First-principles data

cubic perovskite caesium magnesium fluoride (started as P4/mbm) was studied in r²SCAN+D3(BJ)-ATM, where its volume equals 14.6 Å³ per atom.